{"compound": "amorphous SiO2 with 4.1 OH per nm², carrying the product of O-H* + MoCl5 → O-MoCl4* + HCl", "system": "reaction MoCl4* + H2 → MoHCl3* + HCl, 1.45 nm² cell, gas at 10 Pa", "method": "transition-state theory on HSE06-D3(BJ)//r2SCAN+rVV10", "remark": "not checked against measurements; from a constrained structure, not a true saddle; one patch of a glass that a learned potential made; the precursor's own reaction is doubtful; the slab has a lower form; with estimated vibrations", "log10 of net reaction events per site per second at 150 °C, disregarding competing reactions": -4.7, "log10 of net reaction events per site per second at 250 °C, disregarding competing reactions": -3.1, "log10 of net reaction events per site per second at 350 °C, disregarding competing reactions": -1.9, "log10 of net reaction events per site per second at 450 °C, disregarding competing reactions": -1.1}